DFT results

Ru2CoAl3 [P4/mmm]
functional: MACE-MPA-0 (machine-learned potential)
polycrystalline shear modulus in the Voigt-Reuss-Hill approximation: 117.4 GPa
isotropic Young's modulus in the Voigt–Reuss–Hill (VRH) scheme: 291.5 GPa
c11: 334.2 GPa
c12: 112.6 GPa
c13: 110.4 GPa
c33: 355.6 GPa

BrI2Li3 [Imm2]
functional: DFT (LDA)
polycrystalline shear modulus in the Voigt-Reuss-Hill approximation: 4.60 GPa
isotropic Young's modulus in the Voigt–Reuss–Hill (VRH) scheme: 12.76 GPa
Poisson's ratio (Voigt–Reuss–Hill average): 0.388
longitudinal sound speed in the polycrystalline material: 2.680 km s⁻¹
transverse sound velocity vt of the polycrystalline aggregate: 1.149 km s⁻¹